Computed values

Compound	Theory	Result
O2 on strained W(110) (ε = -4.8%) with 3/4 ML O*	PET-MAD (a learned potential)	energy barrier for O2 dissociation 0.00 eV; O2 dissociative chemisorption energy -8.37 eV
O2 on Co(0001) at +2% strain, bare	BEEF-vdW (Quantum ESPRESSO)	energy barrier for O2 dissociation 0.00 eV; O2 dissociative chemisorption energy -4.86 eV; initial work function before O2 adsorbs 5.01 eV
O2 on a monolayer of Zn on Os(0001) at -4.5% strain, with oxygen at 1/4 ML	PET-MAD (a learned potential)	energy barrier for O2 dissociation 0.00 eV; O2 dissociative chemisorption energy -6.52 eV
O2 on Ir(111), with oxygen at 1/4 ML	the mean of r2SCAN and BEEF-vdW	energy barrier for O2 dissociation 0.00 eV; O2 dissociative chemisorption energy -2.33 eV; initial work function before O2 adsorbs 5.84 eV